Task: estimate the DFT-r2SCAN result for interstitial chromium in cubic BP (neutral).
Answer: shortest Cr–B distance around Cr (×4) 2.03 Å, Cr–B bond-stretching stiffness for each of the 4 B atoms closest to Cr 6.0 eV/Å², shortest Cr–P distance around Cr (×6) 2.36 Å and Cr–P bond-stretching stiffness for each of the 6 P atoms closest to Cr 7.3 eV/Å²